Simulation summary

| Formula | Theory | Work per unit area to separate the interface into two free surfaces [J/m²] | Minimum atom–atom distance between film and substrate [Å] | Interfacial contact potential [eV] |
|---|---|---|---|---|
| film of yttrium monosilicide (001) on Cu₃Au (100) | r2SCAN+rVV10 | 2.59 | 2.31 | -1.39 |